DFT results

Calculations on cubic Hg3PbTe4 (P-43m) with r2SCAN yield a volume of 38.7 Å3/atom. Calculations on tetragonal GaPt6W (P4/mmm) with PBEsol yield a C33 of 360.4 GPa, a C44 of 97.13 GPa, a Poisson's ratio ν_H in the Hill approximation of 0.347, a longitudinal acoustic velocity (polycrystalline average) of 4.453 km/s, a v_t (polycrystal) of 2.155 km/s and an elastic Debye temperature θ_D of 292.7 K. Calculations on monoclinic Mg2P4Sr3 (C2/m) (+1% biaxial strain in the (100) plane) with LAK yield a calculated E_gap of 0.35 eV. With PBEsol, we obtain for cubic Laves phase Be2Ta a D(E) averaged from about 0.2 eV below to about 0.2 eV above E_F of 0.676 states/eV per atom. With r2SCAN, we obtain for BaCrO4 (I41/a) (at 10 GPa) an effective mass of electrons of 3.43 m0. With r2SCAN, we obtain for tetragonal Pb4Se3SnTe2 (I4mm) (-1% biaxial strain in the (001) plane) an E(ε) − E(0) of 2.555 meV atom⁻¹ and a direction-averaged in-plane stress σ_ip (positive for tension) of -1.300 GPa. Calculations on tetragonal AlSc2Zn (P4/mmm) with r2SCAN yield a B_0 of 82 GPa. With rev-vdW-DF2, we obtain for monoclinic NSbSe (P21/c) a harmonic mean of the directional hole effective masses of 0.275 m0. Calculations on Cd2Mg3Te5 (I-4m2) with PET-OMat-S (machine-learned potential) yield a formation energy from the elements of -0.71 eV atom⁻¹. Calculations on Cs2FeBrF6 (I4/mmm) with TASK yield a calculated E_gap of 1.90 eV. With r2SCAN, we obtain for tetragonal Ni3Pb4PdPt4 (I4mm) (-1.5% biaxial strain in the (100) plane) a volume of 17.6 Å3/atom. With PBEsol, we obtain for hexagonal AsLi6P (P-6m2) a C33 of 100.6 GPa, a C44 of 22.94 GPa, a Poisson's ratio ν_H in the Hill approximation of 0.167, a longitudinal acoustic velocity (polycrystalline average) of 6.347 km/s, a v_t (polycrystal) of 4.013 km/s and an elastic Debye temperature θ_D of 532.4 K.